First-principles data

trigonal As2In6P3Sb (P31m, trigonal), (10-10)-oriented surface, 6.5-Å-thick slab by PBE => surface energy 0.45 J/m²
rhombohedral GeSeSnTe (R3m, rhombohedral), (11-20)-oriented surface, 4.2-Å-thick slab by PET-MAD-S 1.6 (machine-learned potential) => surface energy 0.21 J/m²
cubic potassium fluoride (Fm-3m, cubic), (0 0 1)-oriented surface, 10.8-Å-thick slab by PBE+D4 => surface energy 0.25 J/m²
cubic tin ditelluride (Pa-3, cubic), (0 0 1)-oriented surface, 3.7-Å-thick slab by LDA (remark: doubtful: it includes the strain energy of another functional's geometry) => surface energy 0.37 J/m²
trigonal LiSbTe2 (P-3m1, trigonal), (11-20)-oriented surface, 4.3-Å-thick slab by PBE => surface energy 0.23 J/m²
E-phase NiSiTi, (0 0 1)-oriented surface, 10.5-Å-thick slab by PET-OMat-S (machine-learned potential) => surface energy 2.39 J/m²
CaF2 (Fm-3m), (111) surface, 6.3 Å film by SevenNet-l3i5 (machine-learned potential) => surface energy 0.39 J/m² [experimental value: surface energy = 0.45 J/m² ((111) face, 298 K)]
orthorhombic CdMgO3Zn (Imm2, orthorhombic), (1 0 0)-oriented surface, 5.0-Å-thick slab by MACE-MPA-0 (machine-learned potential) => surface energy 1.00 J/m²
zincblende cuprous chloride, (1 1 0)-oriented surface, 11.2-Å-thick slab by PET-OMAD-S+D3(BJ) (machine-learned potential) => surface energy 0.13 J/m²
cubic tricesium hexafluoroaluminate (Fm-3m, cubic), (1 1 0)-oriented surface, 9.8-Å-thick slab by PBEsol => surface energy 0.29 J/m²
TiNiAl4 (Amm2), (010) surface, 7.8 Å film by PBE (remark: doubtful: it includes the strain energy of another functional's geometry) => surface energy 1.47 J/m²
B2 MgPd, (1 1 0)-oriented surface, 11.3-Å-thick slab by LDA (VWN) (remark: doubtful: it includes the strain energy of another functional's geometry) => surface energy 1.35 J/m²
tetragonal GeO4Sn (I-4m2, tetragonal), (1 0 0)-oriented surface, 7.8-Å-thick slab by rigid-ion Morse (force field) => surface energy 1.72 J/m²
rock-salt TiN (Fm-3m), (001) surface, 10.5 Å film by PBE (remark: doubtful: it includes the strain energy of another functional's geometry) => surface energy 1.31 J/m²
rutile TiO2 (P42/mnm), (001) surface, 4.5 Å film by PBE => surface energy 1.88 J/m² [experimental value: TiO2 (rutile, P42/mnm): mean surface energy = 2.2 J/m² (surface enthalpy)]
AgAl (R-3m), (10-11) surface, 5.1 Å film by PW91 => surface energy 0.87 J/m²
tetragonal Ag2Sc (I4/mmm, tetragonal), (1 1 0)-oriented surface, 10.1-Å-thick slab by PET-OMAD-S (machine-learned potential) => surface energy 1.20 J/m²
TiSnAs2Te2 (Imm2), (100) surface, 7.3 Å film by PBE => surface energy 0.18 J/m²
B1 caesium fluoride, (1 1 0)-oriented surface, 10.5-Å-thick slab by PBE (remark: doubtful: it includes the strain energy of another functional's geometry) => surface energy 0.23 J/m²
CuAl3 (P-3m1), (10-10) surface, 7.3 Å film by SevenNet-0 (machine-learned potential) => surface energy 0.65 J/m²
monoclinic Cd2Hg3S3Te3Zn (Cm, monoclinic), (0 1 0)-oriented surface, 6.5-Å-thick slab by PET-OMat-S+D3(BJ) (machine-learned potential) => surface energy 0.37 J/m²
tetragonal Ag4O4W (I4/mmm, tetragonal), (0 0 1)-oriented surface, 9.7-Å-thick slab by r2SCAN => surface energy 0.32 J/m²
monoclinic Ge2IrNi (P2_1/m, monoclinic), (0 1 0)-oriented surface, 5.4-Å-thick slab by PET-OMat-S (machine-learned potential) => surface energy 1.43 J/m²
trigonal Al2GaInN4 (P3m1, trigonal), (11-20)-oriented surface, 6.5-Å-thick slab by PBE (remark: doubtful: it includes the strain energy of another functional's geometry) => surface energy 1.53 J/m²